When MnCu4Sn (F-43m) is calculated with r²SCAN, quasi-harmonic to first order, the r2SCAN-calculated average linear thermal expansivity at T = 300 K is 16.7 10⁻⁶/K, the mean linear CTE (300–1000 K, r2SCAN) is 17.2 10⁻⁶/K, the Grüneisen γ (300 K, r²SCAN) is 2.15 and the α_V B_T (300 K, r²SCAN) is 6.14 MPa/K.